At the r2SCAN level, tetragonal TaZrAs (I4/mmm) shows a theoretical Eg of 0.0 eV.
At the r2SCAN level, ScCu5Sn2 (P4/mmm) (remark: metallic, and in good metals electrons carry most of the heat) shows a Pugh ratio (K/G) of 3.20, a longitudinal wave speed cL of 4.43 km/s, a transverse acoustic velocity of 2.08 km/s, a vm of 2.34 km/s, a Debye temperature of 281 K and a κ_min of 0.77 W/mK.